According to hybrid DFT (HSE06), the Sr6GeN2(010) surface in C2/m (5.3 Å film) (remark: doubtful: it includes the strain energy of another functional's geometry) has a surface energy of 0.33 J m-2. According to optPBE-vdW, neutral B_i in AgAu2 in I4/mmm (27-atom cell, Ag-rich) (remark: doubtful: it includes the strain energy of another functional's geometry) has a ΔEf of 2.20 eV. According to HSE06+D3(BJ), PtTa2Se6 in C2/m (remark: doubtful: it includes the strain energy of another functional's geometry) has an E_form of -0.78 eV/atom. At the hybrid DFT (HSE06) level, neutral Ca_i in Zn4CaSi3 in P4/mmm (32-atom cell, from the pure elements) (remark: doubtful: it includes the strain energy of another functional's geometry) shows a ΔEf of 1.35 eV. According to SOGGA, Te_Se (site 2 of 3) in GaMnLa3Se7 in P6_3 (1 in 28) (remark: not the ground state) has a total spin magnetic moment of the cell of 20 μ_B and a largest atomic spin magnetic moment of 4.215 μ_B. At the hybrid DFT (HSE06) level, the Cu2NiLa(11-20) surface in R3m (6.2 Å film) shows a DOS near EF (about ±0.2 eV) of 0.368 states/eV per atom. At the DD-RSH-CAM level, neutral V_Au in AuKC2 in P4/mmm (32-atom cell) shows a computed largest energy gap near the Fermi level of 2.399 eV, a computed E_gap (HOMO-LUMO) of 0.937 eV, a total spin magnetic moment of the cell of 1 μ_B and a largest atomic spin magnetic moment of 0.205 μ_B. In experiments on undoped WCuO4 (P-1), the band gap is 2.3 eV. According to r2SCAN+rVV10, Te_Cu in triclinic WCuO4 (1 in 4) (remark: not the ground state) has a computed largest energy gap near the Fermi level of 0.715 eV and a computed E_gap (HOMO-LUMO) of 0.000 eV. According to PET-MAD-S 1.6+D3(BJ) (machine-learned potential), the Zn3MgS3Se(11-20) surface in P3m1 (7.8 Å film) has a surface energy of 0.64 J m-2. At the DFT (LDA) level, the (100) surface of CoGaGe in P4/nmm (11.8 Å film) shows a WF of 4.94 eV. According to DFT (r2SCAN), a 2D sheet of ZrSe2Br2 in P-1 (2 layers) has an electron affinity (EA) of 4.42 eV. At the hybrid DFT (HSE06) level, Hf6GaBi2 in P-62m shows a bulk modulus of 115 GPa. According to DFT (r2SCAN), Ge3Sn3Si2 in Cm has a lattice parameter a of 8.404 Å, a b-axis length of 8.416 Å, a c of 7.266 Å, a D_calc of 4.985 g/cm³, an avg. NN distance rNN of 2.479 Å and a lattice parameter β (conventional cell) of 125.2 °. At the DFT-PBEsol level, the Ta4HfC5(100) surface in I4/m (10.6 Å film) shows a DOS near EF (about ±0.2 eV) of 0.373 states/eV per atom. At the hybrid DFT (HSE06) level, the Al3Rh2Fe(110) surface in P4/mmm (4.1 Å film) (remark: doubtful: it includes the strain energy of another functional's geometry) shows a surface energy of 1.75 J m-2. At the DFT-PBEsol level, a neutral Ir-on-Si antisite in Ca2Ir3Si in R-3m (24-atom cell) shows a DOS near EF (about ±0.4 eV) of 0.664 states/eV per atom.